Computed values

formula & space group & theory & hole effective mass (harmonic mean over directions) [m0] & Hill-averaged shear modulus G$_H$ [GPa] & isotropic Young's modulus in the Voigt–Reuss–Hill (VRH) scheme [GPa] & stiffness matrix element C11 [GPa] & stiffness matrix element C12 [GPa] \\
\hline
NaCs$_3$Se & Pm$\bar{3}$m & DFT (PBEsol) & 1.049 & 3.84 & 9.85 & 19.28 & 1.62 \\